Task: estimate the ωB97M-V//ωB97X-D3(BJ) result for the gas-phase reaction Hf(N(CH3)2)3Cp + SiH3OH → Hf(N(CH3)2)2(OSiH3)Cp + HN(CH3)2 (second reactant: a molecular model of a lone silanol, in its smallest model; surface modeled: silica) (remark: not checked against measurements).
Answer: heat of reaction ΔH at 298 K -95.1 kJ mol⁻¹, ΔG of reaction at 100 °C and 1 bar -96.5 kJ mol⁻¹, ΔG of reaction at 200 °C and 1 bar -96.3 kJ mol⁻¹, ΔG of reaction at 300 °C and 1 bar -95.9 kJ mol⁻¹ and ΔG of reaction at 400 °C and 1 bar -95.3 kJ mol⁻¹

Q: What does r2SCAN-D4//PBE0-D3(BJ) give for the gas-phase reaction Al(N(CH3)2)2I → Al(N(CH3)2)(CH3N)I + CH3 (remark: not checked against measurements)?
A: The ΔH_rxn at 298 K is 324.4 kJ mol⁻¹.

Q: What does PW6B95-D3(BJ)//ωB97X-D3(BJ) give for the protonolysis reaction WF6 + CH3CH(CH3)OH → W(CH3CH(CH3)O)F5 + HF in the gas phase (remark: the same calculation in ωB97M-V missed its lab check on transition metals' reaction enthalpies)?
A: The heat of reaction ΔH at 298 K is -31.0 kJ mol⁻¹.

Task: estimate the PW6B95-D3(BJ)//ωB97X-D3(BJ) result for the gas-phase reaction HF + Si(NH2)3 → H + SiF(NH2)3 (second reactant: a molecular model of a K centre, which is a threefold Si with an unpaired electron; surface modeled: silicon nitride) (remark: not checked against measurements).
Answer: heat of reaction ΔH at 298 K -117.9 kJ mol⁻¹

Q: What does ωB97M-V//ωB97X-D3(BJ) give for the gas-phase oxidative addition Rh(acac)(CO) + SiH4 → RhH(SiH3)(acac)(CO) (acac: acetylacetonate) (remark: this method missed its lab check on transition metals' reaction enthalpies; the bond is only partly broken in the product)?
A: The heat of reaction ΔH at 298 K is -156.5 kJ mol⁻¹, the ΔG of reaction at 100 °C and 1 bar is -103.3 kJ mol⁻¹, the ΔG of reaction at 200 °C and 1 bar is -88.6 kJ mol⁻¹, the ΔG of reaction at 300 °C and 1 bar is -74.1 kJ mol⁻¹ and the ΔG of reaction at 400 °C and 1 bar is -59.7 kJ mol⁻¹.

Q: What does PBE0-D3(BJ)//ωB97X-D3(BJ) give for the gas-phase ligand substitution of ScBr3 with SiH3N(CH3)2, giving Sc(N(CH3)2)Br2 and releasing SiH3Br (remark: not checked against measurements)?
A: The heat of reaction ΔH at 298 K is 36.3 kJ mol⁻¹.

Q: What does r2SCAN-D4//ωB97X-D3(BJ) give for the gas-phase protolysis HfCl4 + H2O2 → Hf(OOH)Cl3 + HCl (remark: the same calculation in ωB97M-V missed its lab check on transition metals' reaction enthalpies)?
A: The heat of reaction ΔH at 298 K is -4.1 kJ mol⁻¹.

Task: estimate the ωB97M-V//ωB97X-D3(BJ) result for the bimolecular gas-phase addition step BCl3 + MoOCl4 → Mo(BCl2O)Cl5 (remark: not checked against measurements).
Answer: heat of reaction ΔH at 298 K 48.2 kJ mol⁻¹, ΔG of reaction at 100 °C and 1 bar 105.1 kJ mol⁻¹, ΔG of reaction at 200 °C and 1 bar 121.8 kJ mol⁻¹, ΔG of reaction at 300 °C and 1 bar 138.6 kJ mol⁻¹ and ΔG of reaction at 400 °C and 1 bar 155.4 kJ mol⁻¹

Q: What does CCSD(T)//PBE0-D3(BJ) give for the gas-phase reaction TiCl4 + H2O → TiCl3(OH) + HCl (remark: not checked against measurements)?
A: The heat of reaction at 298 K (ΔH, negative if exothermic) is 10.8 kJ mol⁻¹.

Q: What does ωB97M-V//PBE0-D3(BJ) give for the gas-phase reaction SiMeCl3 + NH3 → SiCl3(NH2) + CH4?
A: The heat of reaction at 298 K (ΔH, negative if exothermic) is -54.1 kJ mol⁻¹, the Gibbs free energy of reaction at 298 K and 1 bar is -55 kJ mol⁻¹, the Gibbs free energy of reaction at 500 K and 1 bar is -55 kJ mol⁻¹ and the Gibbs free energy of reaction at 700 K and 1 bar is -56 kJ mol⁻¹.

Q: What does ωB97M-V//PBE0-D3(BJ) give for the gas-phase reaction WCl3 → WCl2 + Cl (remark: a ground state's spin is unsure)?
A: The ΔH_rxn at 298 K is 429.6 kJ mol⁻¹.

Q: What does ωB97M(2)//PBE0-D3(BJ) give for the gas-phase reaction Ti(CH3CH(CH3)O)4 → Ti(CH3CH(CH3)O)3(CH3) + CH3CHO (remark: not checked against measurements)?
A: The ΔH_rxn at 298 K is 194.0 kJ mol⁻¹.

Q: What does r2SCAN-D4//ωB97X-D3(BJ) give for the gas-phase ligand exchange IrF6 + AlI3 → IrF5I + AlFI2 (remark: not checked against measurements; strong spin-orbit coupling is left out)?
A: The heat of reaction ΔH at 298 K is -102.1 kJ mol⁻¹.

Q: What does PBE0-D3(BJ) give for the gas-phase reaction SiMe3(NC4H8) + NH3 → SiMe3(NH2) + pyrrolidine (NC4H8: pyrrolidino) (remark: not checked against measurements)?
A: The heat of reaction at 298 K (ΔH, negative if exothermic) is 8.2 kJ mol⁻¹ and the entropy of reaction at 298 K and 1 bar is 29 J/(mol K).

Task: estimate the CCSD(T)//PBE0-D3(BJ) result for the gas-phase reaction HfCl3(OiPr) → HfHCl3 + Me2CO (remark: not checked against measurements).
Answer: heat of reaction at 298 K (ΔH, negative if exothermic) 268.7 kJ mol⁻¹

Q: What does ωB97M-V//PBE0-D3(BJ) give for the gas-phase reaction GaH2(NiPr2) → GaH2(NHiPr) + propene (remark: not checked against measurements)?
A: The heat of reaction at 298 K (ΔH, negative if exothermic) is 63.3 kJ mol⁻¹, the Gibbs free energy of reaction at 298 K and 1 bar is 6 kJ mol⁻¹, the Gibbs free energy of reaction at 500 K and 1 bar is -33 kJ mol⁻¹ and the Gibbs free energy of reaction at 700 K and 1 bar is -72 kJ mol⁻¹.

Q: What does ωB97M-V//PBE0-D3(BJ) give for the gas-phase reaction HfMe4 + H2S → HfMe3(SH) + CH4 (remark: not checked against measurements; a structure keeps a stray imaginary mode)?
A: The heat of reaction at 298 K (ΔH, negative if exothermic) is -137.9 kJ mol⁻¹, the Gibbs free energy of reaction at 298 K and 1 bar is -141 kJ mol⁻¹, the Gibbs free energy of reaction at 500 K and 1 bar is -142 kJ mol⁻¹ and the Gibbs free energy of reaction at 700 K and 1 bar is -142 kJ mol⁻¹.

Q: What does optB88-vdW//PBE0-D3(BJ) give for the gas-phase reaction CF2CCHC(CF2)OH → CF2CCC(CF2)OH + H (remark: not checked against measurements)?
A: The ΔH_rxn at 298 K is 364.9 kJ mol⁻¹.

Task: estimate the PBE0-D3(BJ) result for the gas-phase reaction cyclo[CH(CH3)CH2CH2CH2CH2CH2] → cyclo[C(CH3)CH2CH2CH2CH2CH2] + H (remark: not checked against measurements).
Answer: ΔH_rxn at 298 K 384.0 kJ mol⁻¹ and entropy of reaction at 298 K and 1 bar 130 J/(mol K)

Task: estimate the r2SCAN-D4//PBE0-D3(BJ) result for the gas-phase reaction In(OMe)3 + H2O → In(OH)(OMe)2 + MeOH (remark: not checked against measurements).
Answer: heat of reaction at 298 K (ΔH, negative if exothermic) -4.5 kJ mol⁻¹

Task: estimate the optB88-vdW//PBE0-D3(BJ) result for the gas-phase reaction Cu(dmap)2 → Cu(dmap) + dmap (dmap: 1-dimethylamino-2-propoxide) (remark: not checked against measurements).
Answer: ΔH_rxn at 298 K 312.8 kJ mol⁻¹

Q: What does ωB97M(2)//PBE0-D3(BJ) give for the gas-phase reaction P(NEt2)3 → PH(NEt2)2 + EtN=CHMe (remark: not checked against measurements)?
A: The heat of reaction at 298 K (ΔH, negative if exothermic) is 91.1 kJ mol⁻¹.

Q: What does r2SCAN+rVV10//PBE0-D3(BJ) give for the gas-phase reaction Mo(PhMe)2 → Mo(cyclo[C(CH2)CHCHCHCHCH])(PhMe) + H (remark: not checked against measurements)?
A: The ΔH_rxn at 298 K is 345.8 kJ mol⁻¹.

Task: estimate the ωB97M(2)//PBE0-D3(BJ) result for the gas-phase reaction IrCp(CO)2 → IrCp(CO) + CO (remark: not checked against measurements; a ground state's spin is unsure).
Answer: ΔH_rxn at 298 K 296.4 kJ mol⁻¹